Simulation summary

β-silicon nitride, N-site P, charge -1, spin 1/2, on the N site with 3 Si at a mean 1.74 Å, about C1 symmetry, nucleus: N with 3 Si at 1.70 to 1.75 Å, 1.75 Å from the atom with the most spin
functional: DD-PBE0 on HSE06 geometries
remark: this charge is never the stable one; the sign means little, as η is near 1
C_Q(¹⁴N): -1.42 MHz

sinoite (disilicon dinitride oxide), Si-site Sb, charge 0, spin 1/2, about C1 symmetry, nucleus: N with 2 Si at 1.71 to 1.72 Å and 1 Sb at 1.99 Å, 1.99 Å from the atom with the most spin
functional: r2SCAN on HSE06 geometries
C_Q(¹⁴N): -2.51 MHz
Voronoi spin population of the atom: 0.058 electrons

wurtzite GaN (P63mc), interstitial N, charge +1, spin 1, about Cs symmetry, nucleus: N with 4 Ga at 1.91 to 1.96 Å, 2.87 Å from the atom with the most spin, mean of 4 alike
functional: r2SCAN on HSE06 geometries
C_Q(¹⁴N): 0.47 MHz
Voronoi spin population of the atom: 0.034 electrons

aluminum nitride, interstitial C atom, charge +3, spin 1/2, about C3v symmetry, nucleus: N with 4 Al at 1.85 to 1.92 Å, 4.54 Å from the atom with the most spin, mean of 3 alike
functional: r2SCAN on HSE06 geometries
remark: this charge is never the stable one; a lower, rearranged state exists
C_Q(¹⁴N): 0.42 MHz
Voronoi spin population of the atom: 0.009 electrons